We ran r2SCAN on lithium ozonide (space group Imm2) and found that its average phonon frequency of the Li atoms is 290 1/cm and its average phonon frequency of the O atoms is 429 1/cm. When PtGeS4 (space group C2/m) is calculated with r2SCAN+rVV10, the average phonon frequency of the Pt atoms is 160 1/cm, the average phonon frequency of the Ge atoms is 187 1/cm and the average phonon frequency of the S atoms is 285 1/cm. We ran r2SCAN on Ca2MnWN4 (space group Pmn21) (temperature: 600 K) and found that its κ_L is 4.4 W/m-K, its lattice contribution to thermal conductivity in the isotopically pure limit is 4.4 W/m-K, its lattice contribution to the thermal conductivity with 100 nm grains is 3.3 W/m-K, its thermal diffusivity α (lattice only) is 1.8 mm²/s, its ρc_v is 2.51 MJ/(m³ K) and its heat-capacity-weighted anharmonic linewidth (% of frequency) is 3.9. We ran HSE06 with spin–orbit coupling on mobile electrons in CsCu2Br3 (space group Cmcm) and found that its maximum PF/τ at 300 K is 2.3 ×10¹⁰ W/(m K² s), its maximum PF/τ at 600 K is 6.4 ×10¹⁰ W/(m K² s) and its maximum PF/τ at 900 K is 11 ×10¹⁰ W/(m K² s).